First-principles data

Ru(C₂H₅)(ads) → Ru(C₂H₄)(ads) + H(ads) on the Ru(0001) surface by optB88-vdW//rev-vdW-DF2 (remark: the same calculation in rev-vdW-DF2 missed its lab check; the barrier may be too low, as DFT didn't follow the whole path) → activation energy from the adsorbed reactant 0.18 eV
BBr* → B* + Br* on Mo(110) by RPBE//rev-vdW-DF2 → activation energy from the adsorbed reactant 0.19 eV
HCOOH* → COOH* + H* on Rh(111) precovered with 9.9 CO/nm², 1.01 nm² cell by rev-vdW-DF2 (remark: this method missed its lab check on clean surfaces' barriers) → activation energy from the adsorbed reactant 1.23 eV, reverse barrier height, Eb,rev, from products at infinite separation on the surface 0.81 eV, apparent activation energy relative to the gas-phase reactant 0.34 eV
F loss from SiF₂* to give SiF* and F* on the Si-terminated (101̄1) facet of hexagonal-phase MoSi₂ by r²SCAN+rVV10//rev-vdW-DF2 (remark: the same calculation in rev-vdW-DF2 missed its lab check) → activation energy from the adsorbed reactant 0.34 eV, apparent activation energy relative to the gas-phase reactant -2.23 eV
COOH* → CO* + OH* on the N-terminated ε-TaN(101̄1) surface by rev-vdW-DF2 (remark: this method missed its lab check) → activation energy from the adsorbed reactant 0.63 eV